First-principles data

rhombohedral InGaSe$_2$ (R3m, no. 160) (-2.4% isotropic strain within the (0001) plane) was studied in SevenNet-l3i5+D3(BJ) (machine-learned potential), where its strain-induced change in total energy equals 9.787 meV per atom and its average of the two in-plane principal stresses (tension taken as positive) equals -2.522 GPa.

Ta2O5 (Pmmn) (-1.5% biaxial strain in the (001) plane, other dimensions held) was studied in DFT (PBE), where its strain-induced change in total energy equals 11.90 meV per atom and its average of the two in-plane principal stresses (tension taken as positive) equals -8.529 GPa.

monoclinic Sc$_2$GaAlO$_6$ (Cm, no. 8) (uniaxial strain ε = +1.5% along [100]) was studied in SevenNet-0 (machine-learned potential), where its strain-induced change in total energy equals 1.065 meV per atom and its σ$_{uniaxial}$ (tensile > 0) equals 2.016 GPa.

cubic Hf$_3$TiN$_4$ (Pm$\bar{3}$m, no. 221) (+1.5% isotropic strain within the (001) plane) was studied in PET-OMAD-S (machine-learned potential), where its strain-induced change in total energy equals 8.791 meV per atom and its average of the two in-plane principal stresses (tension taken as positive) equals 8.312 GPa.

rhombohedral In$_2$Ga$_3$N$_5$ (R3m, no. 160) (strained +4.5% in shear between [1$\bar{1}$00] and [11$\bar{2}$0]) was studied in GFN1-xTB (tight binding), where its strain-induced change in total energy equals 3.934 meV per atom and its τ$_{shear}$ equals 1.943 GPa.

Within DFT (PBE), orthorhombic Ge$_2$N$_2$O (Imm2, no. 44) (uniaxial strain ε = -3% along [010]) is found to have a strain-induced change in total energy of 6.019 meV per atom and a σ$_{uniaxial}$ (tensile > 0) of -4.395 GPa.

Within DFT (r2SCAN), hexagonal Ti$_6$AlSiC$_4$ (P$\bar{6}$m2, no. 187) (+2% isotropic strain within the (0001) plane) is found to have a strain-induced change in total energy of 11.83 meV per atom and an average of the two in-plane principal stresses (tension taken as positive) of 7.709 GPa.

trigonal Al$_2$NP (P3m1, no. 156) (strained +2.25% in shear between [0001] and [1$\bar{1}$00]) was studied in PET-OMat-S (machine-learned potential), where its strain-induced change in total energy equals 1.172 meV per atom and its τ$_{shear}$ equals 1.025 GPa.

Within DFT (r2SCAN), tetragonal Cs$_2$SnBrClI$_4$ (I4mm, no. 107) (-1.5% isotropic strain within the (001) plane) is found to have a strain-induced change in total energy of 1.176 meV per atom and an average of the two in-plane principal stresses (tension taken as positive) of -0.281 GPa.

Within EAM (force field), hexagonal WMoCo$_6$ (P$\bar{6}$m2, no. 187) (uniaxial strain ε = +2% along [0001]) is found to have a strain-induced change in total energy of 3.921 meV per atom and a σ$_{uniaxial}$ (tensile > 0) of 5.074 GPa.

K4Li2AsP (Amm2) (+1.5% biaxial strain in the (001) plane) was studied in optB88-vdW, where its strain-induced change in total energy equals 1.568 meV per atom and its average of the two in-plane principal stresses (tension taken as positive) equals 0.547 GPa.

Within MACE-MPA-0 (machine-learned potential), tetragonal Ba₂CuTeO₆ (I4/mmm) (+2% biaxial strain in the (110) plane) (remark: doubtful: it relaxed to a cell whose proportions differ from the given one's by over 8%) is found to have a strain-induced change in total energy of 4.490 meV per atom and an average of the two in-plane principal stresses (tension taken as positive) of 2.412 GPa.

Within WC, AgTe2Se (I4/mmm) (-4.5% uniaxial strain along [001], other dimensions held) (remark: doubtful) is found to have a strain-induced change in total energy of 20.68 meV per atom.

Within PET-OMat-S (machine-learned potential), Ru3Co6Cu5 (P3m1) (+1% uniaxial strain along [0001]) is found to have a strain-induced change in total energy of 0.954 meV per atom and a σ$_{uniaxial}$ (tensile > 0) of 2.539 GPa.

4H-Ge (P63/mmc) (+0.75% biaxial strain in the (0001) plane) was studied in GFN1-xTB (tight binding), where its strain-induced change in total energy equals 1.185 meV per atom and its average of the two in-plane principal stresses (tension taken as positive) equals 1.025 GPa.

Within DFT (PBEsol), a 2D form of ZrAsBr (in-plane uniaxial ε = -1.2%, ⊥ shortest lattice translation) is found to have a strain-induced change in total energy of 1.165 meV per atom and a uniaxial stress (tension positive) of -0.652 N/m.

Within DFT (PBEsol), δ-AuSn (P6$_3$/mmc, no. 194) (biaxially strained by +3% in the (10$\bar{1}$0) plane, cell otherwise fixed) (remark: doubtful) is found to have a strain-induced change in total energy of 22.66 meV per atom.

Within PET-OMat-S (machine-learned potential), hexagonal Pt$_6$GeSi$_2$ (P$\bar{6}$2m, no. 189) (-2% isotropic strain within the (0001) plane) is found to have a strain-induced change in total energy of 5.959 meV per atom and an average of the two in-plane principal stresses (tension taken as positive) of -2.951 GPa.

Within DFT (PBEsol), monoclinic CuAlAs$_2$P$_2$ (C2, no. 5) (-0.5% isotropic strain within the (001) plane) is found to have a strain-induced change in total energy of 0.516 meV per atom and an average of the two in-plane principal stresses (tension taken as positive) of -0.869 GPa.

orthorhombic Mg$_3$ZnO$_4$ (Pmmm, no. 47) (strained +1.12% in shear between [001] and [100]) was studied in rigid-ion Morse (force field), where its strain-induced change in total energy equals 0.352 meV per atom and its τ$_{shear}$ equals 1.072 GPa.

α-gallium oxide (R$\bar{3}$c, no. 167) (biaxially strained by +3% in the (0001) plane, cell otherwise fixed) was studied in DFT (PBEsol) (remark: doubtful), where its strain-induced change in total energy equals 26.47 meV per atom.

orthorhombic Co$_3$Ni$_2$Si$_{10}$ (Immm, no. 71) (-3% isotropic strain within the (001) plane) was studied in DFT (PBEsol) (remark: doubtful), where its strain-induced change in total energy equals 27.30 meV per atom.

Within PET-MAD-S 1.6 (machine-learned potential), Sn3C2Ge (P3m1) (-3.6% biaxial strain in the (0001) plane, other dimensions held) is found to have a strain-induced change in total energy of 35.25 meV per atom and an average of the two in-plane principal stresses (tension taken as positive) of -8.691 GPa.

Within DFT (LDA), BAs (P63/mmc) (-3% biaxial strain in the (0001) plane) is found to have a strain-induced change in total energy of 52.33 meV per atom and an average of the two in-plane principal stresses (tension taken as positive) of -17.07 GPa.

Within SevenNet-l3i5 (machine-learned potential), orthorhombic CoNiCu (Imm2, no. 44) (strained +3.6% in shear between [010] and [100]) is found to have a strain-induced change in total energy of 6.102 meV per atom and a τ$_{shear}$ of 4.970 GPa.

rhombohedral Cs$_6$OCl$_4$ (R$\bar{3}$c, no. 167) (biaxially strained by +2% in the (0001) plane, cell otherwise fixed) was studied in PET-OMat-S+D3(BJ) (machine-learned potential), where its strain-induced change in total energy equals 2.653 meV per atom and its average of the two in-plane principal stresses (tension taken as positive) equals 0.513 GPa.

Within DFT (PBEsol), phenacite-type germanium nitride (-3.6% isotropic strain within the (0001) plane) is found to have a strain-induced change in total energy of 41.56 meV per atom and an average of the two in-plane principal stresses (tension taken as positive) of -15.21 GPa.

Within DFT (PBEsol), monoclinic MgZn$_3$O$_4$ (Cm, no. 8) (-2.4% isotropic strain within the (100) plane) is found to have a strain-induced change in total energy of 9.137 meV per atom and an average of the two in-plane principal stresses (tension taken as positive) of -5.261 GPa.

monoclinic Y$_2$TaNbO$_8$ (C2, no. 5) (biaxially strained by +2.25% in the (010) plane, cell otherwise fixed) was studied in MACE-MPA-0 (machine-learned potential), where its strain-induced change in total energy equals 14.15 meV per atom and its average of the two in-plane principal stresses (tension taken as positive) equals 7.427 GPa.

rhombohedral barium titanate (uniaxial strain ε = -2.4% along [1$\bar{1}$00]) was studied in DFT (PBE), where its strain-induced change in total energy equals 3.361 meV per atom and its σ$_{uniaxial}$ (tensile > 0) equals -4.073 GPa.

trigonal CdZnTe$_2$ (P3m1, no. 156) (+0.8% isotropic strain within the (0001) plane) was studied in bond-order (force field), where its strain-induced change in total energy equals 1.208 meV per atom and its average of the two in-plane principal stresses (tension taken as positive) equals 0.734 GPa.

Within rigid-ion Morse (force field), Ba4SrZr5O15 (Cmmm) (+2.25% biaxial strain in the (001) plane) is found to have a strain-induced change in total energy of 18.10 meV per atom and an average of the two in-plane principal stresses (tension taken as positive) of 8.252 GPa.